Computed values

formula  case  functional  remark  result
germanium (100)-(2×1) surface with one OH group and one hydrogen atom per dimer and the groups lined up on one side of the row  band of the antisymmetric N-C stretch of CH3 bonded to N (mixed with the skeletal bend at Hf bonded to three N and O; 3 modes per cell) at the reacting site after the step O-H* + Hf(NMe2)4 → O-Hf(NMe2)3* + HNMe2, 1.3 nm² surface cell  rev-vdW-DF2  the product may have lower forms  intensity-weighted ⟨ν̃_harm⟩ 1146 cm-1
clean Ru(0001)  reaction HfCp(OMe)3 → C8H13HfO3* + H* (by C-H scission; HfCp(OMe)3 = (cyclopentadienyl)trimethoxohafnium) at a full inhibitor layer of butanethiol (bound by BuSH → C4H9S* + ½ H2; 5.7 per nm²), less one molecule per cell,, cell footprint 1.57 nm², gas pressure set to 10 Pa  transition-state theory on optB88-vdW//r²SCAN+rVV10  not checked against measurements; an unconfirmed saddle; assumes that the H is carried off; with estimated vibrations  log10(net TOF / s⁻¹) at 150 °C, without competing reactions -12.8; log10(net TOF / s⁻¹) at 250 °C, without competing reactions -11.5; log10(net TOF / s⁻¹) at 350 °C, without competing reactions -10.6
rutile TiO2 supercell (8 formula units) with 1 Hf substituting for Ti  (110)-oriented film under -2% biaxial strain, space group C2/m, axes of the ideal rutile cell with a ≤ b, single domain, 0 K, constant strain  PBEsol  the same calculation in r2SCAN+rVV10 missed its lab check; for one orientation of the dopants; seems to include a switch that may be irreversible; undoped rutile TiO2 comes out much too soft  out-of-plane dielectric constant between fields of ±1 MV/cm 278; out-of-plane induced polarization at 1 MV/cm 24.54 μC/cm2; volumetric energy storage density (ESD) at 1 MV/cm applied across the film thickness 9.86 J/cm³
amorphous In-Ga-Zn-O (In:Ga:Zn = 2:1:1)  O atom (bonded to 3 In and 1 Ga; 2.66 Å from the defect) at interstitial H (charge +1; as a hydroxyl; nearest metals Zn at 2.4 Å, Ga at 2.5 Å, In at 2.6 Å, In at 2.7 Å and In at 2.7 Å)  r2SCAN  such values missed their lab check; a learned potential made the glass  ¹⁷O quadrupole coupling constant (C_Q) 2.42 MHz; EFG asymmetry parameter η 0.74
the Σ73 (11 5 0)[001] symmetric tilt grain boundary in bcc Mo  -  r2SCAN  -  largest interstitial void radius, measured to the nearest nucleus 2.16 Å
HF-induced splitting of Si(NH2)3-NHBH2 (SiBN model cluster) at its Si–N bond with H3O⁺ as co-reactant under aqueous conditions  associative mechanism, 3 additional explicit waters, preformed etchant complex at 1 mol/L  r²SCAN-D4/SMD//B3LYP-D4  this method missed its lab check  ΔG (separated reactants → TS4, Si–F bond forms, T = 25 °C) -80.0 kJ/mol; Gibbs free energy change from the separated reactants to the fourth intermediate (an adduct) at 25 °C -164.5 kJ/mol; Gibbs energy of the fifth transition state relative to the separated reactants (Si-N breaks and 2 H transfers, 25 °C) -54.0 kJ/mol; Gibbs free energy of the product complex relative to the separated reactants at 25 °C -166.8 kJ/mol
w-AlN  migration of the platinum interstitial, path: the lowest for long-range travel within one plane, charge 0  HSE06  not checked against measurements  diffusion barrier 1.32 eV; ΔVm (> 0 if the migration barrier rises under compression) 2.8 Å3; ∂Em/∂ε_biax in the (001) plane, tensile strain positive 3 meV/%; (∂Em/∂ε)_min over orientations, uniaxial stress along [100], tension positive -4 meV/%; (∂Em/∂ε)_max over orientations, uniaxial stress along [100], tension positive 4 meV/%
amorphous HfO2 with 6.7 OH/nm²  reaction O-H* + SiMe(NMe2)3 → O-SiMe(NMe2)2* + HNMe2 (SiMe(NMe2)3 = tris(dimethylamino)(methyl)silane), cell footprint 1.19 nm², gas pressure set to 10 Pa  transition-state theory on HSE06-D3(BJ)//r²SCAN+rVV10  r2SCAN+rVV10 missed its lab check on sticking probabilities; one patch of a glass that a learned potential made  Arrhenius activation energy of the reaction from the adsorbed state at 250 °C 1.18 eV; log10 of the surface reaction rate constant relative to the adsorbed state, k in s⁻¹, T = 250 °C 0.1; log10 of the backward rate constant (s⁻¹) at 250 °C -5.7; log10 of the reactive sticking coefficient at 250 °C -7.8
the second intermediate in the aqueous cleavage of the Al-O bond of Al(OH)2(H2O)-OAl(OH)2(H2O) (a cluster model of Al2O3) by H2O2 (keeping its O-O bond)  3 further explicit waters, etchant at 1 mol/L, a path on which the metal first binds the new group; at this point: with the bond whole and a new group other than water on the metal  B3LYP-D4/C-PCM  -  internuclear distance of the scissile Al–O bond to the leaving group 1.897 Å
a-InGaZnO4 at a low density of 5.24 g/cm³  O atom (bonded to 1 In and 3 Zn; to 1 In and 2 Zn without the defect; 3.33 Å from the defect) at an O vacancy holding two H (charge +2; as one H on metal and a hydroxyl; the missing O was bonded to 2 In and 2 Zn; nearest metals Zn at 1.9 Å, Zn at 2.0 Å, In at 2.3 Å, In at 2.7 Å and Ga at 3.5 Å)  LAK on r²SCAN geometries  such values missed their lab check; a learned potential made the glass  ¹⁷O quadrupole coupling constant (C_Q) 1.97 MHz
amorphous Al2O3 with 7.2 OH per nm²  Mo(CO)6 adsorbed on a full inhibitor layer of bis(dimethylamino)dimethylsilane (bound by SiMe2(NMe2)2 + H* → SiC4H12N* + C2H7N; 1.8 per nm²), 1.11 nm² cell, gas at 10 Pa  transition-state theory on optB88-vdW//r²SCAN+rVV10  not checked against measurements; one patch of a glass that a learned potential made; the slab has a lower form; with estimated vibrations  log10 of the equilibrium fractional coverage by the intact molecule at 250 °C, ignoring reactions -6.5
one Al atom on free-standing monolayer 1T-PtSe2 with one Se vacancy in the upper face  where it lands from above  r²SCAN+rVV10  this method missed its lab check  z − z_mid, with z_mid the mid-plane of the sheet 0.75 Å
the gas-phase ion-pair formation e⁻ + Ru(CO)3(py) → Ru(CO)3⁻ + pyridine⁺ + e⁻  py: pyridine  PBE0-D3(BJ)//ωB97X-D3(BJ)  not checked against measurements  thermochemical onset at 0 K 8.76 eV
fragmentation of adsorbed SiI3OCH3 into CH3O and SiI3 adspecies on Si-terminated TaSi2(10-12)  -  RPBE//rev-vdW-DF2  not checked against measurements  reaction energy relative to isolated adsorbed species, without coadsorbate interactions -0.85 eV
bare Cu(111)  reaction Hf(NEtMe)4 → C12H31HfN4* + H* (by C-H scission; Hf(NEtMe)4 = tetrakis(ethylmethylamido)hafnium) at a full inhibitor layer of pyridine (bound by pyridine → C5H4N* + ½ H2; 4.7 per nm²), less one molecule per cell,, 1.48 nm² cell, gas at 10 Pa  transition-state theory on r²SCAN+rVV10  not checked against measurements; with estimated vibrations  Arrhenius activation energy of the reaction from the adsorbed state at 250 °C 1.68 eV; log10 of the forward prefactor in s⁻¹ at 250 °C, with the adsorbed state as the initial state 12.4; log10 of the surface reaction rate constant relative to the adsorbed state, k in s⁻¹, T = 250 °C -3.8; log10 of the backward rate constant (s⁻¹) at 250 °C 6.9; log10 of the reactive sticking coefficient at 250 °C -14.4
Ag adatom on a free-standing 1T-HfS2 monolayer with a nearest-neighbour S divacancy across the layer, one vacancy in the top and one in the bottom face  -  r²SCAN+rVV10  not checked against measurements  cross-layer diffusion barrier starting at the landing site 1.56 eV